Computed values

compound  space group  theory  resistivity times mean free path along worst axis [×10⁻¹⁶ Ω m²]
Sr-Al compound SrAl12  I4/mmm  r2SCAN  10.2